We ran r²SCAN+SOC on CIn$_{2}$OZr$_{4}$ (P-3m1) and found that its volume is 17.9 Å³ per atom.
We ran TPSS on S$_{4}$Te$_{2}$Zr$_{3}$ (P-3m1) (at 1.5 GPa) and found that its density of states within about 0.2 eV of the Fermi level is 0.253 states/eV per atom.
We ran DFT-PBEsol on Al3P2As (I-4m2) and found that its volume is 21.3 Å³ per atom.
When NNbV (P31m) is calculated with MACE-MPA-0 (machine-learned potential), the formation energy is -0.86 eV per atom.